[PBE+D3(BJ)] MoSSe, 2D slab, two layers, parallel, S over Se: lattice constant a = 3.214 Å, mean distance to the nearest neighbour = 2.446 Å, height between the outermost atoms = 10.07 Å, spacing of the two layers' centres = 6.824 Å
[HSE06@PBE] MoSeTe, 2D slab: calculated smallest direct gap = 1.960 eV
[PBE+D3(BJ)] indium monosulfide, 2D slab, two layers, parallel, S over In: ionization energy = 6.1 eV
[DFT-r2SCAN] RbLiSe (P4/nmm): electron effective mass = 0.29 electron masses
[DFT-PBEsol] Cd2MgN2 (I4/mmm): density = 6.139 g/cm³, mean distance to the nearest neighbour = 2.123 Å, lattice constant a = 3.385 Å, lattice constant c = 13.09 Å, mean distance from Mg to its 2 nearest neighbours = 1.957 Å
[PET-MAD-S 1.6 (machine-learned potential)] TiSnSi2Ge4 (P-42m), 1 + 1 superlattice: formation energy = 0.2 eV per atom
[PET-OMAD-S (machine-learned potential)] MoWGe2Si2 (P4mm), 1 + 1 superlattice: formation energy = -0.3 eV per atom
[rev-vdW-DF2] cobalt dioxide, 2D slab, two layers, turned 180°, O over O: work function = 7.9 eV